Simulation summary

formula & space group & theory & calculated band gap [eV] \\
\hline
Na2BiSbO6 & R3 & PBE & 0.59 \\